DFT results

r2SCAN predicts that Bi2GeO5 (space group Cmc21) has a D_calc of 8.09 g/cm³, a signed distance to the hull of all other phases (positive above) of 9 meV atom⁻¹ and a cohesive energy of 4.36 eV per atom.
rev-vdW-DF2 predicts that CsMoOBr₂F₃ (space group C2/m) has a D_calc of 3.84 g/cm³ and a signed distance to the hull of all other phases (positive above) of 37 meV atom⁻¹.
r²SCAN+rVV10 predicts that pyrite-type stannic oxide has a D_calc of 7.60 g/cm³, a signed distance to the hull of all other phases (positive above) of 83 meV atom⁻¹ and a cohesive energy of 4.92 eV per atom. In experiments on SnO2 (P42/mnm), the cohesive energy is 1381.1 kJ/mol (enthalpy of atomisation at 298.15 K). In experiments on SnO2 (rutile, P42/mnm), the density is 6.85 g/cm³.
PBEsol predicts that TiBeGe (space group P6₃/mmc) has a D_calc of 5.51 g/cm³, a signed distance to the hull of all other phases (positive above) of 32 meV atom⁻¹ and a DOS at E_F of 0.25 per eV per atom.
r2SCAN predicts that CdTi₃Sn₂W₃O₁₈ (space group P1̄) has a D_calc of 6.72 g/cm³ and a cohesive energy of 6.01 eV per atom.
r²SCAN+rVV10 gives Pd₅SnTe₂ (space group I4/mmm) a D_calc of 9.51 g/cm³, a signed distance to the hull of all other phases (positive above) of -1 meV atom⁻¹, a cohesive energy of 4.29 eV per atom and a DOS at E_F of 0.32 per eV per atom.
r²SCAN+rVV10 predicts that CsLiSiTe₃ (space group C222₁) has a D_calc of 4.32 g/cm³ and a cohesive energy of 3.20 eV per atom.
r2SCAN predicts that Tb₂Rh₅P₂ (space group P4/mmm) has a D_calc of 10.28 g/cm³, a signed distance to the hull of all other phases (positive above) of 9 meV atom⁻¹ and a DOS at E_F of 0.36 per eV per atom.
r²SCAN+rVV10 predicts that lutetium monotelluride (LuTe) (space group P6₃/mmc) has a D_calc of 9.26 g/cm³, a signed distance to the hull of all other phases (positive above) of 15 meV atom⁻¹, a cohesive energy of 4.86 eV per atom and a DOS at E_F of 0.63 per eV per atom.
r²SCAN+rVV10 predicts that SiTeSe (space group C2/m) has a D_calc of 4.11 g/cm³, a signed distance to the hull of all other phases (positive above) of 32 meV atom⁻¹ and a cohesive energy of 3.60 eV per atom.
r²SCAN+rVV10 predicts that wurtz-stannite Li₂CdSnS₄ (no spin) has a D_calc of 3.45 g/cm³ and a cohesive energy of 3.55 eV per atom.
r2SCAN predicts that Au₇InGa₃Rh₃O₁₄ (space group P6₃) has a D_calc of 10.46 g/cm³, a signed distance to the hull of all other phases (positive above) of 30 meV atom⁻¹ and a cohesive energy of 4.27 eV per atom.
r²SCAN+D4 predicts that Bi2CdI2 (space group R-3m) has a D_calc of 6.82 g/cm³.
r2SCAN gives Ta₉W (space group P4/m) a D_calc of 16.91 g/cm³, a signed distance to the hull of all other phases (positive above) of 9 meV atom⁻¹, a cohesive energy of 7.98 eV per atom and a DOS at E_F of 1.10 per eV per atom.
r2SCAN predicts that Ge₂Si (space group P4₂/ncm) has a D_calc of 4.25 g/cm³, a signed distance to the hull of all other phases (positive above) of 51 meV atom⁻¹ and a cohesive energy of 4.09 eV per atom.
r2SCAN predicts that La₅Pb₃Ge (space group P6₃/mcm) has a D_calc of 7.83 g/cm³, a signed distance to the hull of all other phases (positive above) of 25 meV atom⁻¹, a cohesive energy of 4.40 eV per atom and a DOS at E_F of 0.64 per eV per atom.